Q: What does r²SCAN molecular dynamics give for one impact of a neutral 25 eV N atom on pristine monoclinic HfO2(-111) (incidence ⊥ surface, O 0.80 Å off the incident axis at depth 1.2 Å, Hf 1.59 Å off it at depth 1.2 Å, slab T = 0 K, depth from the top host atom (+ below, − above)) (remark: the total energy wasn't well conserved; one trajectory, not a mean)?
A: The increase in potential energy at t = 18.6 fs is 9.19 eV, the increase in potential energy at t = 23.1 fs is 5.68 eV, the increase in potential energy at t = 64.1 fs is 14.30 eV, the increase in potential energy at t = 130.4 fs is 11.36 eV, the increase in potential energy at t = 230.6 fs is 9.40 eV and the increase in potential energy at t = 373.3 fs is 7.53 eV.